Calculations on Am2CeO6Ta in P2_1/c, #14 with r²SCAN+U yield a mass per unit volume of 10.18 g/cm³.
Calculations on Co2RhZr8 in C2/m, #12 with r²SCAN yield an orbital-resolved DOS at EF for Zr 4d (eV⁻¹ per Zr atom) of 0.64, an orbital-resolved DOS at EF for Co 3d (eV⁻¹ per Co atom) of 0.31 and an orbital-resolved DOS at EF for Rh 4d (eV⁻¹ per Rh atom) of 0.32.
With r²SCAN, we obtain for Ba4NaO12Sb3 in Im-3m, #229 an asymmetry parameter of the electric field gradient at Sb of 0.00, a Sb NQCC (absolute value) of 433 MHz and a highest zero-field quadrupole resonance frequency of the Sb nuclei of 130 MHz.
With r²SCAN+U, we obtain for Fe12O13 in P1 a hydrostatic pressure coefficient of the energy gap of -10.5 meV/GPa, a computed band gap volume deformation potential of 1.69 eV, a d(log moment)/d(log volume) of 0.11 and a K of 161 GPa.
With r²SCAN, we obtain for NiScSi3 in Cmmm, #65 a formation enthalpy of -0.64 eV per atom.
With r²SCAN+rVV10, we obtain for Na3Se4V in P-43m, #215 an energy separation ΔE to the next valence band of 0.00 eV.
Calculations on Ti3Nb3Al2 in Pmmm with r²SCAN yield a ħω_p of 3.31 eV, a root mean square (RMS) electron velocity on the Fermi surface of 3.07 ×10⁵ m/s, a ρλ of 14.8 ×10⁻¹⁶ Ω m², a lowest Drude plasma frequency of 2.45 eV, a largest principal plasma frequency of 4.11 eV and a ρ × λ (best axis) of 9.40 ×10⁻¹⁶ Ω m².
Calculations on CuSbSe4Zn2 in I-42m, #121 with r²SCAN+rVV10 yield a n(Cu 3d) per atom summed over filled states of 9.8, a VBM-referenced center of mass of the occupied Cu 3d partial DOS of -2.17 eV, a n(Zn 3d) per atom summed over filled states of 10, a VBM-referenced center of mass of the occupied Zn 3d partial DOS of -7.65 eV, a n(Sb 5s) per atom summed over filled states of 2.0 and a VBM-referenced center of mass of the occupied Sb 5s partial DOS of -9.03 eV.
With r²SCAN, we obtain for PdPtCuZn in F-43m a real dielectric function ε1(633 nm) of -7.3 and an imaginary relative permittivity (2nk) at 633 nm of 19.
Calculations on C13H16ClNOS in P-1, #2 with r²SCAN+rVV10 yield an effective electron mass along a direction 7° from [010] of 6.2 m_e and an electron effective mass at 9° from the normal to the ab plane of 34 m_e.
With r²SCAN, we obtain for CuAl7 in Fm-3m a n(Cu 3d) per atom summed over filled states of 9.7, a normalized first moment of the occupied Cu 3d projected density of states about EF of -3.70 eV, a n(Al 3p) per atom summed over filled states of 2.1 and a normalized first moment of the occupied Al 3p projected density of states about EF of -4.51 eV.
Calculations on HfCo6P4 in P-6m2 with r²SCAN yield a net spin moment of 0.35 Bohr magnetons per atom.
Calculations on Br4InNaSn in P2_1/m, #11 with r²SCAN+rVV10 yield an energy above the hull (EAH) of 115 meV atom⁻¹, an E_coh per atom of 2.86 eV per atom, a mass per unit volume of 4.20 g/cm³ and a formation energy per atom including spin-orbit coupling of -0.967 eV per atom.
With r²SCAN, we obtain for As3Sc4Te in Cmmm, #65 an ε″ (interband, 3 eV) of 11 and an ε″ (interband, 5 eV) of 8.8.
Calculations on Cl5Cu2K2 in Ima2, #46 with r²SCAN+U+rVV10 yield a μ_0M_s of 0.035 T and a P(EF) of -80 %.
Calculations on CaCrO4 in Cmcm, #63 with r²SCAN shifted to the HSE06 gap yield a long-wavelength index of refraction of 1.95, an electronic contribution to the dielectric constant of 3.82, a n(589 nm) of 2.03, a double refraction at long wavelengths of 0.047, an optical birefringence at 589 nm of 0.050 and an Abbe number (νd) of 18.
With r²SCAN+rVV10, we obtain for Ag2SnSiTe4 in Fmm2 a minimum Si–Te interatomic distance of 2.49 Å, a minimum Ag–Te interatomic distance of 2.80 Å and a minimum Sn–Te interatomic distance of 2.99 Å.
Calculations on B2Cr2Mn in P4/mbm, #127 with r²SCAN yield a computed band-gap energy of 0.00 eV.
With r²SCAN, we obtain for SrLaMg2Ni in P4/mmm an unscreened Drude plasma frequency ħω_p of 3.33 eV, a minimum unscreened ħω_p over polarizations of 2.91 eV, a lowest plasmon energy of 11.23 eV, an absorptance averaged over the solar spectrum in the opaque limit of 46 %, a visible light transmittance of a 10 nm film of 31 % and a spectral width of the hyperbolic regime of 0.00 eV.
With r²SCAN, we obtain for F8Gd2Pb in C2/m, #12 an electron effective mass of 21.00 m_e.
Calculations on GeHf2Ir in P2_1/m, #11 with r²SCAN yield an orbital-resolved DOS at EF for Hf 5d (eV⁻¹ per Hf atom) of 0.84, an orbital-resolved DOS at EF for Ir 5d (eV⁻¹ per Ir atom) of 0.30, an orbital-resolved DOS at EF for Ge 4s (eV⁻¹ per Ge atom) of 0.014 and an orbital-resolved DOS at EF for Ge 4p (eV⁻¹ per Ge atom) of 0.29.
Calculations on LaNpBr6 in P-6 with r²SCAN+rVV10 yield a computed band-gap energy of 1.49 eV.
Calculations on AsCu2GaSe4 in I-42m, #121 with r²SCAN shifted to the HSE06 gap yield an ordinary index no at 589 nm (E ⊥ c) of 3.19 and a c-axis refractive index at 589 nm of 3.82.
Calculations on C12H12Br6N6Re in P-1, #2 with r²SCAN+rVV10 yield an average partial charge on rhenium by Bader partitioning of 1.51 e, an average partial charge on carbon by Bader partitioning of 0.14 e, an average partial charge on nitrogen by Bader partitioning of -0.52 e, an average partial charge on hydrogen by Bader partitioning of 0.25 e and an average partial charge on bromine by Bader partitioning of -0.52 e.